Calculated properties

In the lab, RbNbB2O6 (phase not stated) shows a refractive index of 1.802 (at 589 nm, greatest principal value). Calculations on RbNbB2O6 (Cc) with r²SCAN, of the electrons alone, at long wavelengths yield a n of 1.781 and a linear birefringence of 0.099.

With r²SCAN, of the electrons alone, at long wavelengths, we obtain for Ti8Nd6O25 (P-1) a n of 2.321 and a linear birefringence of 0.010.

With r²SCAN, of the electrons alone, at long wavelengths, we obtain for La17Sc15O48 (P-1) a n of 2.146 and a linear birefringence of 0.043.

Calculations on Na6As2S7 (R3) with r²SCAN, of the electrons alone, at long wavelengths yield a n of 2.016 and a linear birefringence of 0.116.

Calculations on IrSiP (Pmn21) with r²SCAN, of the electrons alone, at long wavelengths yield a n of 4.160 and a linear birefringence of 0.451.

With r²SCAN, of the electrons alone, at long wavelengths, we obtain for CdClF (P4/nmm) a n of 1.890 and a linear birefringence of 0.167.

With r²SCAN, of the electrons alone, we obtain for potassium dititanate (K2Ti2O5) (C2/m) a n of 1.835 and a linear birefringence of 0.110.

Calculations on monazite-type LaAsO4 (P21/c) with r²SCAN, of the electrons alone, at long wavelengths yield a n of 1.893 and a linear birefringence of 0.056.

As measured, Na3ScF6 (P21/c) has a refractive index of 1.368 (β, at 589 nm, in the basal plane). Calculations on Na3ScF6 (P21/c) with r²SCAN, of the electrons alone, at long wavelengths yield a n of 1.409 and a linear birefringence of 0.008.

Calculations on Cd(IO3)2 (Pca21) with r²SCAN, of the electrons alone, at long wavelengths yield a n of 2.015 and a linear birefringence of 0.076.

Calculations on K2TaSbO6 (Fm-3m) with r²SCAN, of the electrons alone, at long wavelengths yield a n of 2.045 and a linear birefringence of 0.000.

Calculations on CdNa2SiO4 (Pmn2_1) with r²SCAN, of the electrons alone, at long wavelengths yield a n of 1.668 and a linear birefringence of 0.115.

With r²SCAN, of the electrons alone, at long wavelengths, we obtain for HfLi2N2 (P-3m1) a n of 2.536 and a linear birefringence of 0.494.

Calculations on WBa2O5 (Pnma) with r²SCAN, of the electrons alone, at long wavelengths yield a n of 2.054 and a linear birefringence of 0.081.

With r²SCAN, of the electrons alone, at long wavelengths, we obtain for NaICl4 (P4/mbm) a n of 1.849 and a linear birefringence of 0.253.

Calculations on Cs6HTe2F (Fm-3m) with r²SCAN, of the electrons alone yield a n of 1.953 and a linear birefringence of 0.000.

Calculations on scheelite-type holmium orthovanadate with r²SCAN, of the electrons alone, at long wavelengths yield a n of 2.158 and a linear birefringence of 0.101.

Calculations on IrSbTe (P213) with r²SCAN, of the electrons alone yield a n of 4.230 and a linear birefringence of 0.000.

Calculations on TiNa2O3 (C2/m) with HSE06, of the electrons alone, at long wavelengths yield a n of 1.848 and a linear birefringence of 0.299.

With r²SCAN, of the electrons alone, at long wavelengths, we obtain for Pb2B2O5 (P-1) a n of 2.010 and a linear birefringence of 0.149.

With r²SCAN, of the electrons alone, we obtain for ZnSeS2 (Ama2) a n of 2.612 and a linear birefringence of 0.473.

With r²SCAN, of the electrons alone, at long wavelengths, we obtain for K2GeCl6 (P6_3mc) a n of 1.684 and a linear birefringence of 0.028.

With r²SCAN, of the electrons alone, at long wavelengths, we obtain for Lu4B2O15C3 (C2/c) a n of 1.714 and a linear birefringence of 0.149.

With r²SCAN, of the electrons alone, at long wavelengths, we obtain for barium molybdate (BaMoO4) (I4_1/amd) a n of 1.729 and a linear birefringence of 0.115.